Q: What does r2SCAN+rVV10 give for the reaction O-H* + Hf(NMe2)4 → O-Hf(NMe2)3* + HNMe2 (Hf(NMe2)4 = tetrakis(dimethylamido)hafnium) at a full inhibitor layer of butylphosphonic acid (bound by BuPO3H2 + OH* → PC4H10O3* + H2O; 3.4 per nm²), less one molecule per cell, on amorphous TiO2 with 4.1 OH per 100 Å² of surface (1.46 nm² cell) (remark: an unconfirmed saddle; one patch of a glass that a learned potential made; the reference layer relaxed to a lower form)?
A: The Bader atomic charge of the O atom taking part in the reaction, at the transition state is -1.18 e, the Bader atomic charge of the H atom taking part in the reaction, at the transition state is 0.58 e, the Bader atomic charge of the Hf atom taking part in the reaction, at the transition state is 2.50 e and the Bader atomic charge of the N atom taking part in the reaction, at the transition state is -1.24 e.

Q: What does PBEsol on rescaled r2SCAN geometries give for an isolated 1.24 nm thick (111) slab of Cu (copper) (Fm-3m, No. 225) (6 atomic layers, with 9 N atoms/nm² adsorbed in an ordered layer on the top face, 300 K, current along [1-21]) (remark: not checked against measurements)?
A: The ballistic conductance per unit width at E − E_F = -0.2 eV is 13.7 G₀/nm, the ballistic conductance per unit width at E − E_F = -0.1 eV is 14.3 G₀/nm, the ballistic conductance per unit width at E − E_F = +0.1 eV is 12.9 G₀/nm and the ballistic conductance per unit width at E − E_F = +0.2 eV is 11.7 G₀/nm.

Q: What does transition-state theory on HSE06-D3(BJ)//r2SCAN+rVV10 give for butylphosphonic acid adsorbed on amorphous Al2O3 with 7.2 OH per 100 Å² of surface (1.11 nm² cell, gas at 10 Pa) (remark: not checked against measurements; one patch of a glass that a learned potential made; the slab has a lower form)?
A: The log₁₀ of the equilibrium fractional surface coverage of the undissociated molecule at 250 °C, reactions excluded is 0.0.

Task: estimate the CCSD(T)//PBE0-D3(BJ) result for the gas-phase reaction In(CF3)3 → In(CF3)2 + CF3 (remark: not checked against measurements).
Answer: reaction enthalpy for bond cleavage at 298 K 239.4 kJ/mol

Q: What does scalar-relativistic ωB97M-V give for a free pair of neutral tungsten and rhenium atoms (lowest electronic state found, classical scattering by the repulsive part of the potential, by centre-of-mass energy) (remark: not checked against measurements)?
A: The momentum-transfer cross section at 100 eV is 4.96 Å², the momentum-transfer cross section at 300 eV is 3.46 Å², the momentum-transfer cross section at 1000 eV is 2.13 Å² and the momentum-transfer cross section at 3000 eV is 1.27 Å².

Task: estimate the CCSD(T)//ωB97X-D3(BJ) result for gaseous SbO (name: antimony monoxide) (remark: not checked against measurements).
Answer: vertical ionization energy 7.93 eV, adiabatic IP 7.98 eV, vertical electron affinity EA_v 1.33 eV, adiabatic electron affinity 1.46 eV and anion vertical electron detachment energy (VEDE) 1.44 eV

Q: What does HSE give for Pd2Zn (Pnma, No. 62) (r2SCAN structure, axes b < a < c)?
A: The (ρ₀λ)_a, constant mean free path is 15.1 ×10⁻¹⁶ Ω m², the resistivity–mean free path product for transport along b, constant-λ approximation is 26.2 ×10⁻¹⁶ Ω m², the ρ₀λ product along c (constant mean free path approximation) is 16.3 ×10⁻¹⁶ Ω m² and the ρλ product (constant mean free path, from the direction-averaged conductivity) is 18.1 ×10⁻¹⁶ Ω m².

Task: estimate the r2SCAN on r2SCAN+rVV10 geometries result for an unsupported w-GaN(11-20) film (P6_3mc, 10 cation layers) (at -2% biaxial strain, bare) (remark: not checked against measurements).
Answer: surface formation energy (mean of both faces, relative to the equally strained crystal) 2.06 J m⁻², energy relative to the bulk wurtzite (P63mc) phase without strain 379.4 meV per cation, energy of the equally strained crystal that it was cut from relative to the bulk wurtzite (P63mc) phase without strain 26.6 meV per cation and abs. face-to-face vacuum-level offset 0.00 eV

Task: estimate the r2SCAN+rVV10 result for tetragonal (P42/nmc) HfO2 doped with 6.25 at.% Ti (cation basis) (clamped to the polar phase's (001) plane at -2% biaxial strain, in its own lowest orientation, one quasi-random Hf30Ti2O64 cell) (remark: not checked against measurements; the tetragonal cell is distorted, and is tetragonal only on average).
Answer: average high-frequency dielectric constant ε_∞ 4.79

Task: estimate the PBEsol on rescaled r2SCAN geometries result for a free-standing 1.06 nm thick (100) film of TiN (Fm-3m) (5 atomic layers, 300 K, current along [001]) (remark: not checked against measurements).
Answer: width-normalized ballistic conductance 16.1 G₀/nm, ballistic conductance per unit area 1.19 ×10¹⁵ S/m², per-area ballistic conductance ratio (G/A)/(G/A)_bulk 1.05 and conductivity relative to bulk at the same constant relaxation time 0.947

Task: estimate the r2SCAN+rVV10 result for wurtzite AlN with Cr on 4.17% of the cation sites (stress-free, one quasi-random Al46Cr2N48 cell, lowest unconstrained path found for polarization reversal in 48 formula units) (remark: not checked against measurements).
Answer: energy barrier to polarisation reversal, ΔE_b 95.2 meV per formula unit

Task: estimate the r2SCAN-D4//ωB97X-D3(BJ) result for the gas-phase DEA reaction B(CF3)Cl2 + e⁻ → B(CF3)Cl + Cl⁻ (remark: not checked against measurements).
Answer: thermochemical threshold E_th(0 K) 1.55 eV